Calculated properties

## fluorite CoSi2 Σ11 (113)[1-10] STGB containing W substituted for Si, solute coverage 1.07 atoms/nm²
DFT-r2SCAN results
remark: not checked against measurements
segregation energy from the same sort of site in bulk CoSi2 (negative if bound) at the most stable site: -0.26 eV

## the reaction ZnCl* → Zn* + Cl* on Cu(111)
RPBE//rev-vdW-DF2 results
barrier height from the adsorbed reactant to the transition state: 0.61 eV

## an isolated pair of neutral Co and Pt atoms, lowest electronic state found, spin-unrestricted
scalar-relativistic r2SCAN results
remark: spin-contaminated, so the true ground state's may differ
2M_S at R = 0.6 Å: 1

## Cl-loss channel forming RuClBr2⁻ in DEA to gaseous RuCl2Br2
ωB97M-V//ωB97X-D3(BJ) results
remark: not checked against measurements
thermodynamic energy threshold E_thr at 0 K: -1.48 eV

## dissociation of surface-bound cyclo[C(CH2CH3)(SiI2)CHCHCHCH] into cyclo[C(CH2CH3)(SiI)CHCHCHCH]* and I* on NiSi2(111) terminated by Si
RPBE//rev-vdW-DF2 results
barrier height from the adsorbed reactant to the transition state: 0.48 eV

## germanium (space group Fd-3m), Frank partial of vacancy type, partial with b = 1/3⟨111⟩ bounding a (111) stacking fault, ξ ∥ ⟨110⟩, lowest-energy core of those found, dipole supercell with cores 16 Å apart
HSE06 on r2SCAN geometries results
remark: this method missed its lab check; the cell has little or no gap, so it may not be converged; an electronic state is unsure
energy of the highest occupied state above the bulk valence band maximum, for a bulk band gap of 0.77 eV: 0.02 eV
lowest unoccupied state above the bulk valence band maximum, for a bulk band gap of 0.77 eV: 0.12 eV

## adsorbate-free anatase TiO2(101), ordered monolayer of the thiol C12H26S (R-SH → RS* + H*, R = dodecyl, H* on a surface anion), 5.17 × 10¹⁴ molecules/cm², 2 per cell
r2SCAN+rVV10 on rev-vdW-DF2 geometries results
remark: not checked against measurements; protons moved, so the layer isn't quite the equation's product
monolayer formation energy per molecule from the uncoated substrate and the vapor (negative values favorable): -1.80 eV

## Heusler AuCuZn2, crystal structure from r2SCAN
LAK results
remark: the lattice has imaginary phonons at 295 K in one or more functionals
Fermi velocity averaged over the Fermi surface: 14.5 ×10⁵ m/s